First-principles data

perovskite SrTiO3 with 1 Zr for Ti in 4 formula units, stress-free, space group P1, pseudocubic axes a ≤ b ≤ c
functional: LDA
remark: the same calculation in PBEsol on the r2SCAN+rVV10 structure missed its lab check
optical relative permittivity parallel to a: 5.75
b-axis optical permittivity: 5.74
clamped-ion dielectric constant in the c direction: 5.59